{"compound": "ClIrO", "space_group": "P3m1", "method": "vdW-DF-C09", "remark": "doubtful: it relaxed to a cell whose proportions differ from the given one's by over 8%", "volume [Å³/atom]": 13.8}
{"compound": "VGeAs", "space_group": "I4mm", "method": "r2SCAN meta-GGA", "volume [Å³/atom]": 14.7}
{"compound": "Cs4AuLiAs2", "space_group": "C2/m", "method": "AM05", "volume [Å³/atom]": 36.4}
{"compound": "ScY2AlN4", "space_group": "P2/m", "method": "MACE-MPA-0 (machine-learned potential)", "volume [Å³/atom]": 12.4}